Ni8Cu (I4/mmm), neutral Cu_Ni center (next to 1 Cu and 11 Ni), in the nickel-rich limit, using a cell of 27 atoms by r2SCAN+rVV10 (remark: doubtful: it includes the strain energy of another functional's geometry) => defect formation enthalpy ΔHf -0.13 eV
NiC2N2SeS (Cm) by PBEsol+SOC => computed electronic band gap 0.19 eV
Pd6Ge2S (P-62m), (10-10) surface, 17.9 Å film by HSE06 => computed electronic band gap 0.00 eV
NbV5IrAu (Pmm2) by SOGGA => formation energy from the elements -0.26 eV per atom
Pb2TeO5 (P-1), neutral Te-on-Pb antisite (site 2 of 2), 32-atom cell by HSE06 => computed widest band gap in the vicinity of the Fermi level 2.876 eV, computed E_LUMO − E_HOMO 2.876 eV
IrGe2 (Fm-3m), neutral V_Ir center, supercell of 24 atoms by mBEEF => average DOS within approximately ±0.4 eV of the Fermi level 0.443 states/eV per atom
RuRhNi2 (I-4m2) by r2SCAN+rVV10 => average DOS within approximately ±0.2 eV of the Fermi level 1.002 states/eV per atom, mean Fermi speed 3.571 10⁵ m/s
Ag3O4, (010)-oriented slab, ≈9-Å-thick layer by LDA => average DOS within approximately ±0.2 eV of the Fermi level 0.591 states/eV per atom
CuGaSiSe4 (I-4), Zn substituting for Ga, 1 in 5 by PBEsol+D3(BJ) => computed widest band gap in the vicinity of the Fermi level 1.478 eV, computed E_LUMO − E_HOMO 0.000 eV
Ir2RhCo3(11-20) surface (P3m1), thickness t = 5.3 Å by vdW-DF-C09 => net magnetization 0.93 μ_B/atom
NaTaOCl4, neutral V_Na center in a sheet, supercell of 28 atoms by LDA (remark: doubtful) => net μ_spin per cell 0.132 μ_B, maximum local spin moment 0.011 μ_B
ordered Sn0.5Ge0.5(0001) surface (P63/mmc), slab thickness 14.1 Å, H-passivated by HSEsol (remark: doubtful: this k-mesh is coarse for a metal) => EA 4.30 eV
ZrCoPt2 (I4/mmm), (100) surface, 3.9 Å film by PBEsol => net magnetization 0.29 μ_B/atom
Mg2Au4AgAl (R-3m) by EAM (force field) (remark: without LO-TO splitting) => maximum zone-center phonon frequency (no LO-TO splitting) 291 1/cm
ordered In0.75Ga0.25As0.625Sb0.375 (Pm), Sn_As center (site 3 of 5), 1-in-10 replacement by HSE06 => ΔE_sub 1.23 eV
Ca2ZnO3(001) surface (Immm), thickness t = 14.5 Å by rigid-ion Morse (force field) => surface energy per unit area 1.53 J/m^2
La3AlO (Pm-3m), neutral V_La center, supercell of 40 atoms by r2SCAN => average DOS within approximately ±0.4 eV of the Fermi level 0.622 states/eV per atom
Al2AsSb (R-3m), (010) surface, 3.8 Å film by BEEF-vdW => computed electronic band gap 0.00 eV
Ca4Pd2N (I4/mmm), neutral O_i center, supercell of 35 atoms by AM05 => average DOS within approximately ±0.4 eV of the Fermi level 0.329 states/eV per atom
Mg5PdIn2 (I4/mmm) by PBEsol => atomic volume 19.9 Å^3/atom
HfNi2Si2 (I4/mmm), W_Hf center, 1-in-9 replacement by r2SCAN => lattice parameter a 3.696 angstrom, unit cell dimension c 9.672 angstrom, mean dopant–neighbour distance over the 16 closest atoms 2.930 angstrom, ΔV/V (per-atom volumes) -1.030 %
NiCl2 (P63mc), Sb substituting for Ni, 1 in 18 by r2SCAN+rVV10 => net μ_spin per cell 33 μ_B, maximum local spin moment 1.594 μ_B
SrAg2GeS4 (Pmn21) by PBEsol (remark: without LO-TO splitting) => maximum zone-center phonon frequency (no LO-TO splitting) 401 1/cm
Ti3MoAl2(10-10) surface (P-3m1), thickness t = 7.7 Å by PBEsol => work function φ 3.98 eV